Calculated properties

## hexagonal SrCdSn (space group P-62m)
r2SCAN results
ΔE_f: -0.60 eV per atom

## Ca4Hg3Fe2O10 (space group R-3m)
PBEsol results
ΔE_f: -1.79 eV per atom

## orthorhombic SrAu2In (space group Cmcm)
PBE results
ΔE_f: -0.58 eV per atom

## monoclinic CoMn7O12 (space group C2/c)
r2SCAN+U results
ΔE_f: -1.93 eV per atom

## tetragonal SrAc2S4 (space group I-42d)
r2SCAN results
ΔE_f: -2.53 eV per atom

## tetragonal Sr3Rh2O5Cl2 (space group I4/mmm)
r2SCAN results
ΔE_f: -2.04 eV per atom

## tetragonal Mg2CuAlGe2 (space group P-4m2)
PBE results
ΔE_f: -0.14 eV per atom

## tetragonal Cu2HgI4 (space group I-4)
r2SCAN results
ΔE_f: -0.28 eV per atom

## tetragonal Li2UN2 (space group I41/amd)
PBE results
ΔE_f: -0.76 eV per atom

## tetragonal Na3Mg3As2P (space group P4/nmm)
r2SCAN results
ΔE_f: -0.78 eV per atom

## monoclinic Gd9O6N5 (space group P2/m)
PBE results
ΔE_f: -2.43 eV per atom

## cubic AgIrTe2 (space group Fd-3m)
r2SCAN results
ΔE_f: -0.07 eV per atom

## hexagonal ZrCl2 (space group P63/mmc)
PBE results
ΔE_f: -1.72 eV per atom
measured: ZrCl2 (phase not stated): formation enthalpy = -120 kcal/mol (single crystal, 298.15 K)

## rhombohedral HgNiO2 (space group R-3m)
r2SCAN+U results
ΔE_f: -0.84 eV per atom

## AgMnCl3 (space group R3c)
r2SCAN results
ΔE_f: -1.21 eV per atom

## monoclinic Fe4F13 (space group C2)
r2SCAN+U results
ΔE_f: -2.43 eV per atom